First-principles data

| formula | symmetry | theory | real permittivity ε′ at 633 nm | ε2 at 633 nm |
|---|---|---|---|---|
| trigonal IrLaBr | P-3m1 | r2SCAN+rVV10 | 7.1 | 8.5 |
| tetragonal Ir4SrP3 | P4/mmm | DFT (r2SCAN) | 6.8 | 19 |
| tetragonal Mg12ScY3 | P4/mmm | DFT (r2SCAN) | -5.3 | 10 |
| Nb3Mo2Rh | Cmmm | DFT (r2SCAN) | -13 | 41 |